Compound; Case; Functional; Remark; Result
rutile-structured TiO2 with 1 magnesium substituted for titanium and 1 missing oxygen atom per 8 formula units; lowest-energy arrangement considered, (101) film with in-plane lattice parameters fixed to those of SnO2, SG P1; r2SCAN+rVV10; "not checked against measurements; for one orientation of the dopants"; "mean bond length of Mg 2.021 Å; shortest bond of Mg 1.966 Å; effective coordination number of Mg 4.9; largest displacement of Mg from its ideal site 0.18 Å; mean bond length of Ti 1.933 Å; shortest bond of Ti 1.722 Å"
wurtzite MgO with 6 Be for Mg in 16 formula units; most stable of the configurations tested, unstressed, P1 space group; r2SCAN+rVV10; "not checked against measurements; the wurtzite cell's phonons weren't tested"; "mean bond length of Mg 1.998 Å; effective coordination number of Mg 4.3; mean bond length of Be 1.660 Å; effective coordination number of Be 3.9"
rocksalt-structured MgO/BeO superlattice with (001) interfaces; alternating 3 and 1 cation planes, zero stress, space group P21; r2SCAN+rVV10; "not checked against measurements; functionals give different space groups"; "mean bond length of Mg 2.084 Å; shortest bond of Mg 1.989 Å; effective coordination number of Mg 5.9; largest displacement of Mg from its ideal site 0.12 Å; mean bond length of Be 1.591 Å; shortest bond of Be 1.557 Å"
NaCl-type MgO with 1 Ca substituted for Mg per 16 formula units; stress-free, space group Im-3m; r2SCAN+rVV10; not checked against measurements; "mean bond length of Mg 2.108 Å; shortest bond of Mg 2.013 Å; effective coordination number of Mg 6; largest displacement of Mg from its ideal site 0.03 Å; mean bond length of Ca 2.219 Å; shortest bond of Ca 2.219 Å"
rock-salt MgO with 1 Be for Mg in 16 formula units; (001) film at +1% biaxial strain, space group Cm; r2SCAN+rVV10; not checked against measurements; "mean bond length of Mg 2.095 Å; shortest bond of Mg 2.025 Å; effective coordination number of Mg 5.9; largest displacement of Mg from its ideal site 0.09 Å; mean bond length of Be 1.664 Å; shortest bond of Be 1.663 Å"
rutile-structured TiO2 with 1 magnesium substituted for titanium and 1 missing oxygen atom per 8 formula units; lowest-energy arrangement considered, (101) film with in-plane lattice parameters fixed to those of MoO2, SG P1; r2SCAN+rVV10; "not checked against measurements; for one orientation of the dopants"; "mean bond length of Mg 2.016 Å; shortest bond of Mg 1.962 Å; effective coordination number of Mg 4.9; largest displacement of Mg from its ideal site 0.17 Å; mean bond length of Ti 1.937 Å; shortest bond of Ti 1.718 Å"
rocksalt-structured MgO/CaO superlattice with (001) interfaces; alternating 2 and 2 cation layers, stress-free, space group P4/nmm; r2SCAN+rVV10; not checked against measurements; "mean bond length of Mg 2.183 Å; shortest bond of Mg 2.006 Å; effective coordination number of Mg 5.5; largest displacement of Mg from its ideal site 0.09 Å; mean bond length of Ca 2.298 Å; shortest bond of Ca 2.252 Å"
wurtzite MgO with 5 Be for Mg in 16 formula units; one special quasirandom structure, stress-free, space group P1; r2SCAN+rVV10; "not checked against measurements; the wurtzite cell's phonons weren't tested"; "mean bond length of Mg 1.964 Å; effective coordination number of Mg 4.1; mean bond length of Be 1.669 Å; effective coordination number of Be 3.7"